DFT results

Within LAK on r2SCAN geometries, an O atom (bonded to 2 In and 2 Zn at 1.98 to 2.39 Å) in amorphous In-Zn oxide (In:Zn = 1:1) (defect-free, quenched sample 6) (remark: such values missed their lab check; a learned potential made the glass) is found to have a quadrupole coupling C_Q of ¹⁷O of -1.74 MHz.
Within hybrid DFT (HSE06), Au at the Ga position (Au_{Ga}) in alpha-GaN (charge -1, spin 1/2, about C3v symmetry, nucleus: N with 4 Ga at 1.96 Å, 3.2 Å from the atom with the most spin) is found to have a net p spin on the atom (in its PAW sphere) of 0.009 electrons.
N2H4(a) → NH2NH(a) + H(a) on Ru(0001) precovered with 1.3 1,5-COD/nm² (1.59 nm² cell, cod: 1,5-cyclooctadiene) was studied in harmonic transition-state theory on r2SCAN+rVV10//rev-vdW-DF2 (remark: the same calculation in rev-vdW-DF2 missed its lab check on clean surfaces' barriers; any barrier to entering the layer is left out), where its log10 of the reaction probability per collision from the gas (300 °C, if the layer doesn't block it) equals 0.0.
H loss from SiH3Cl* to give SiH2Cl* and H* on the Si-terminated (112) facet of tetragonal-phase WSi2 already carrying 12.9 O adatoms per nm² (lateral cell area: 1.24 nm²) was studied in rev-vdW-DF2 (remark: the surface itself rearranges; may include a further rebuilding of the surface), where its Si-H distance in the transition state (breaking bond) equals 2.07 Å, its magnitude of the transition state's imaginary frequency (rigid slab) equals 1084 cm-1, its net Bader charge on the adsorbate in the transition state equals -0.40 e and its zero-point correction to the forward barrier equals -0.07 eV.
a substrate-free SnO2 film (tetragonal rutile, P42/mnm) with (110) orientation and 6 layers of cations (p(2×1), clean surfaces, 2 Al on Sn sites plus 1 O vacancy per 43 Å², dopants one cation layer below the surface) was studied in r2SCAN on r2SCAN+rVV10 geometries (remark: the same calculation in r2SCAN+rVV10 missed its lab check), where its segregation energy from the film's middle (negative if favorable) equals 0.103 eV per Al.
the reaction HCHO* → CH2* + O* on Mo(110) precovered with 1.1 PhMe per nm² (1.75 nm² cell) was studied in optB88-vdW//rev-vdW-DF2 (remark: the same calculation in rev-vdW-DF2 missed its lab check on clean surfaces' barriers), where its activation barrier from the adsorbed reactant equals 0.38 eV and its reverse activation barrier from the separately adsorbed products equals 1.93 eV.
Within r2SCAN with HSE06 band edges, Si at the N position (Si_{N}) in Al7BN8 (Cm) (ordered alloy, lattice site 2a, coordination shell B ×1, Al ×3 at avg. 1.83 Å) (remark: a further charge may be stable; this method missed its lab check) is found to have a highest stable charge of 5 e and a lowest stable charge of -1 e.
The reaction GeH3SiH3(g) + H* → SiH3* + GeH4(g) (exchange with a surface group; the molecule's Si atom gives one of its own H atoms to the leaving group, and takes the surface's) at a surface Ge atom next to Si on H-saturated Si(001)-(2×1) surface (lateral cell size 2.36 nm²) was studied in r2SCAN+rVV10, where its zero-point correction to the activation barrier (from the adsorbed state) equals -0.09 eV, its zero-point correction to the transition-state energy (relative to the separated reactants) equals -0.06 eV, its zero-point correction to the adsorption energy before reaction equals 0.03 eV and its zero-point correction to the reaction energy (from the separated reactants to the separated products) equals -0.01 eV.
Pd on Zr's site in HfZrO4 (P-1) (an ordered alloy) was studied in hybrid DFT (HSE06) (remark: less sure for a partly filled d or f shell; a charge may not be stable; the host's gap may be too narrow), where its transition level above valence band (0/-1) equals 2.29 eV, its transition level below conduction band (0/-1) equals 3.16 eV, its transition level above valence band (-1/-2) equals 2.42 eV and its transition level below conduction band (-1/-2) equals 3.03 eV.
W at the Hf position (W_{Hf}) in o-HfO2 (Pca21) (charge -2, spin 1, about C1 symmetry, nucleus: O with 3 Hf at 2.12 to 2.24 Å and 1 W at 2.20 Å, 2.2 Å from the atom with the most spin) was studied in r2SCAN on HSE06 geometries (remark: this charge is never the stable one; the electron may be partly the host's own), where its quadrupole coupling eQVzz/h of ¹⁷O equals 1.40 MHz and its net spin on the atom (in its Voronoi cell) equals 0.074 electrons.
Within LAK on r2SCAN geometries, a Zn atom (bonded to 4 O; 2.60 Å from the defect) at an O vacancy holding one H (charge -1; as H on metal; the missing O was bonded to 2 In and 2 Zn; nearest metals Zn at 1.9 Å, In at 1.9 Å, Zn at 2.1 Å, In at 2.4 Å and Zn at 2.7 Å) in a-In-Zn-O (cation ratio In:Zn = 1:3) (remark: such values missed their lab check; a learned potential made the glass; it may ionize in a larger cell; metals trap two of the electrons, and in HSE06 such forms are almost never as stable as charge +1) is found to have a quadrupole coupling C_Q of ⁶⁷Zn of -16.1 MHz.
An O atom (neighbours Ga at 1.82 Å (which has 4 O), Ga at 1.93 Å (4 O), In at 2.08 Å (5 O); 2.7 Å from the defect) at an O vacancy (charge +2; the missing O was bonded to 2 In and 1 Ga; nearest metals In at 2.0 Å, In at 2.4 Å, Ga at 2.6 Å, Ga at 3.0 Å and Ga at 3.4 Å) in amorphous mixed oxide of indium, gallium and zinc in the atomic proportions 3:2:1 (broadened by 1 eV, energy scale aligned to the experimental peak of ZnO) was studied in LAK with a full core hole on r2SCAN geometries (remark: such values missed their lab check; a learned potential made the glass), where its onset of the O K-edge absorption (where the cross-section reaches 0.25 Mb) equals 532.52 eV, its centroid of the O K-edge absorption (over 528 to 548 eV) equals 538.52 eV, its peak energy of the O K-edge absorption (1st of 3 peaks) equals 534.2 eV, its peak energy of the O K-edge absorption (2nd of 3 peaks) equals 536.5 eV and its peak energy of the O K-edge absorption (3rd of 3 peaks) equals 543.5 eV.
Within DFT (r2SCAN), B at the Σ9 (114)[1-10] symmetric tilt grain boundary in fcc Ir (interstitial, 3.19 solute atoms/nm²) (remark: a lower structure may exist) is found to have a shortest B-Ir distance of 2.06 Å, a Bader charge of the B solute of 0.45 e and an expansion normal to the boundary, relative to the clean one of 0.11 Å.
N on Te's site beside N on Te's site in the same plane in free-standing monolayer 2H-MoTe2 was studied in r2SCAN+rVV10, where its most stable charge with Fermi level in mid gap equals 0.00 e.
Within ωB97M-V/SMD//B3LYP-D4, H2SO4-assisted hydrolysis of the Si–N bond in the silicon nitride cluster model Si(NHSiH3)2F-NHSiH3 in aqueous solution (3 extra explicit H2O, [preassociated etchant] = 1 M, associative mechanism) (remark: this method missed its lab check) is found to have a Gibbs energy of the sixth intermediate relative to the separated reactants (adduct, 25 °C) of -1.6 kJ/mol.
Within ωB97X-D3(BJ), the vapor-phase conversion of SiH2I2 and NH2 into SiHI2 and NH3 by an abstraction mechanism is found to have a Si-H distance (reacting bond in the first reactant) of 1.48 Å, a Si-H Mayer bond order (reacting bond in the first reactant) of 0.94 and a Hirshfeld charge on the Si in the first reactant of 0.24 e.